Simulation summary

crystal & system & theory & remark & integrated IR absorption intensity per cell, summed over both in-plane polarisations [km/mol] \\
\hline
otherwise hydrogen-covered silicon (111) face & band of the bend of SiH bonded to three Si (2 modes per cell) at the reacting site after the step GeH4(g) → GeH3* + H* (at two neighbouring top atoms (bare Si and bare Si)), 1.2 nm² cell & DFT (PBEsol) & not checked against measurements; the product may have lower forms; rough, from few k-points & 640 \\